First-principles data

At the r²SCAN level, the (010) surface plane of orthorhombic Al$_4$Ca$_2$CuPd [Amm2] (slab thickness = 4.2 Å) (remark: doubtful) shows a DOS within ~0.2 eV of E$_F$ of 0.548 states/eV per atom.

According to r²SCAN, the (100) surface plane of tetragonal BaFeSi$_3$ [I4mm] (slab thickness = 12.7 Å) has a DOS within ~0.2 eV of E$_F$ of 0.570 states/eV per atom, a spin polarization near E$_F$ of -36.28 % and a largest local spin magnetic moment μ$_{spin}$ of 2.611 Bohr magnetons.

According to DFT-LDA, the (100) surface of WSi2C3 [I-4m2] (7.8 Å film) has a DOS within ~0.2 eV of E$_F$ of 0.325 states/eV per atom.

At the r²SCAN level, the (11$\bar{2}$0) surface plane of hexagonal Ni$_2$Sn [P6$_3$/mmc] (slab thickness = 8.5 Å) shows a DOS within ~0.2 eV of E$_F$ of 0.714 states/eV per atom.

At the HSE level, the (110) surface of Au8Ga2Sb [C2/m] (7.5 Å film) (remark: doubtful) shows a DOS within ~0.2 eV of E$_F$ of 0.201 states/eV per atom.

At the r²SCAN level, a (0001)-oriented slab of CaY$_3$ (~11 Å slab cut parallel to {0001} of the hexagonal parent structure, with Mg occupying the outermost Ca sites) shows a DOS within ~0.2 eV of E$_F$ of 2.346 states/eV per atom.

According to HSE, the (11-20) surface of CoNiSn4 [R-3m] (6.5 Å film) (remark: doubtful) has a DOS within ~0.2 eV of E$_F$ of 0.494 states/eV per atom.

According to HSE, the (110) surface plane of tetragonal GaIr$_2$Zn [P4/mmm] (slab thickness = 6.4 Å) has a DOS within ~0.2 eV of E$_F$ of 0.319 states/eV per atom.

According to r2SCAN+SOC, the (11$\bar{2}$0) surface plane of rhombohedral AgBaZn$_2$ [R$\bar{3}$m] (slab thickness = 9.0 Å) has a DOS within ~0.2 eV of E$_F$ of 0.614 states/eV per atom.

At the HSE level, the (101) surface of Ga8Sn [I4/mmm] (8.0 Å film) (remark: doubtful) shows a DOS within ~0.2 eV of E$_F$ of 0.214 states/eV per atom.

At the N12 level, tetragonal IrPtSc$_2$ [P4/mmm] (remark: doubtful) shows a DOS within ~0.2 eV of E$_F$ of 0.490 states/eV per atom.

At the SCAN+rVV10 level, the (001) surface plane of tetragonal Ag$_2$Pd [I4/mmm] (slab thickness = 5.9 Å) shows a DOS within ~0.2 eV of E$_F$ of 0.343 states/eV per atom.

According to GGA-PBEsol, the (010) surface plane of monoclinic Mn$_2$Se$_4$Ti [Cm] (slab thickness = 8.7 Å) has a DOS within ~0.2 eV of E$_F$ of 0.514 states/eV per atom, a spin polarization near E$_F$ of -13.57 % and a largest local spin magnetic moment μ$_{spin}$ of 3.724 Bohr magnetons.

At the r²SCAN level, the (001) surface plane of orthorhombic Mo$_3$Nb$_2$Si$_{10}$ [Fmmm] (slab thickness = 11.4 Å) shows a DOS within ~0.2 eV of E$_F$ of 0.367 states/eV per atom.

At the r²SCAN level, orthorhombic Ag$_7$Al$_3$ [Pmm2] (remark: doubtful) shows a DOS within ~0.2 eV of E$_F$ of 0.264 states/eV per atom.

At the WC level, the (110) surface plane of monoclinic Cu$_2$F$_6$La [C2/m] (slab thickness = 11.1 Å) shows a DOS within ~0.2 eV of E$_F$ of 0.442 states/eV per atom, a spin polarization near E$_F$ of -99.99 % and a largest local spin magnetic moment μ$_{spin}$ of 0.414 Bohr magnetons.

According to r²SCAN, the (100) surface of Ir3Ni [I4/mmm] (9.4 Å film) has a DOS within ~0.2 eV of E$_F$ of 1.342 states/eV per atom.

According to HSE, the (010) surface plane of orthorhombic Co$_6$FeMn$_5$ [Cmmm] (slab thickness = 17.9 Å) has a DOS within ~0.2 eV of E$_F$ of 0.443 states/eV per atom, a spin polarization near E$_F$ of -53.54 % and a largest local spin magnetic moment μ$_{spin}$ of 3.873 Bohr magnetons.

According to r2SCAN+D3(BJ)-ATM, the (010) surface plane of monoclinic HfN$_6$Y$_5$ [C2/m] (slab thickness = 15.2 Å) has a DOS within ~0.2 eV of E$_F$ of 0.227 states/eV per atom.

According to SG4, rhombohedral Pt$_5$W [R32] has a DOS within ~0.2 eV of E$_F$ of 0.891 states/eV per atom.

At the GGA-PBEsol level, orthorhombic NbPd$_2$ [Immm] shows a DOS within ~0.2 eV of E$_F$ of 0.609 states/eV per atom and a ⟨v$_F$⟩ of 5.575 10⁵ m/s.

According to rev-vdW-DF2, the (10-10) surface of Sc3Rh4Cu [R-3m] (3.8 Å film) has a DOS within ~0.2 eV of E$_F$ of 0.642 states/eV per atom.

According to GGA-PBEsol, the (010) surface of Hf3Ti2C2N3 [Imm2] (8.9 Å film) (remark: doubtful) has a DOS within ~0.2 eV of E$_F$ of 0.244 states/eV per atom.

At the r²SCAN level, monoclinic CGe$_3$Si [Cm] shows a DOS within ~0.2 eV of E$_F$ of 0.028 states/eV per atom.

At the vdW-DF2 level, the (010) surface plane of monoclinic NbSb$_4$V [Cm] (slab thickness = 5.4 Å) shows a DOS within ~0.2 eV of E$_F$ of 0.786 states/eV per atom.

According to HSE03, monoclinic HfSe$_2$TaTe$_2$ [Cm] has a DOS within ~0.2 eV of E$_F$ of 0.383 states/eV per atom.

According to DFT-LDA, the (110) surface plane of cubic Fe$_2$GaTi [Fm$\bar{3}$m] (slab thickness = 6.1 Å) has a DOS within ~0.2 eV of E$_F$ of 1.094 states/eV per atom and a largest local spin magnetic moment μ$_{spin}$ of 1.136 Bohr magnetons.

At the OFR2 level, trigonal MoTa$_5$ [P$\bar{3}$m1] shows a DOS within ~0.2 eV of E$_F$ of 1.111 states/eV per atom.

According to r2SCAN+SOC, the (110) surface plane of tetragonal Au$_2$BaInSn [P4/nmm] (slab thickness = 4.9 Å) has a DOS within ~0.2 eV of E$_F$ of 0.650 states/eV per atom.

According to DFT-LDA, the (100) surface plane of tetragonal Cu$_2$NiRh [I$\bar{4}$m2] (slab thickness = 5.5 Å) has a DOS within ~0.2 eV of E$_F$ of 1.514 states/eV per atom, a spin polarization near E$_F$ of -29.37 % and a largest local spin magnetic moment μ$_{spin}$ of 0.439 Bohr magnetons.

At the mBEEF level, the (110) surface plane of cubic LiTl [Pm$\bar{3}$m] (slab thickness = 12.1 Å) (remark: doubtful) shows a DOS within ~0.2 eV of E$_F$ of 0.356 states/eV per atom.

According to r²SCAN, the (001) surface of Zr6NbRh5 [Immm] (20.6 Å film) has a DOS within ~0.2 eV of E$_F$ of 0.670 states/eV per atom.